Formula  Symmetry  Functional  E_f [eV atom⁻¹]  observed
fluorite zirconium(IV) oxide  -  r2SCAN+rVV10  -3.8  ZrO2 (α, monoclinic, P21/c): formation enthalpy = -263.04 kcal/mol (single crystal, 298.15 K)
Li2HgZn  Fm-3m  r2SCAN+rVV10  -0.2  -
BaSb2Se2S2  P-1, triclinic  r2SCAN  -0.9  -
Sr4Sb4I3  I4/mmm, tetragonal  optB86b-vdW  -1.1  -
LiBa2Bi2Sb  I4mm  r2SCAN+rVV10  -0.9  -
ThIr3  R-3m  r2SCAN+rVV10  -0.7  -
NaCdAs  Pca21  r2SCAN  -0.4  -
Y2AsS  R-3m, rhombohedral  r2SCAN  -2.1  -
Na3VO3S  R3c, rhombohedral  r2SCAN+rVV10  -2.1  -
SiPCl  Pnnm, orthorhombic  r2SCAN+D4  -0.7  -
Nb2BN  Cmcm, orthorhombic  r2SCAN  -1.1  -
Na4LiMg2AlF12  P-1, triclinic  r2SCAN  -3.5  -
bismuth orthotantalate (BiTaO4)  C2221, orthorhombic  r2SCAN  -2.2  -
CuAl2Ge2As5  Imm2, orthorhombic  r2SCAN  -0.3  -
Ba3PbS4  Pm-3m  HSE06  -1.9  -
ordered K1.5Na1.5Sb  P21/m, monoclinic  r2SCAN+rVV10  -0.6  -